Computed values

[PBEsol] Ni2SiO4 (Fd-3m), Ag substituting for Si, 1 in 4: net spin moment of the cell = 12.98 μB, largest spin moment on one atom = 1.488 μB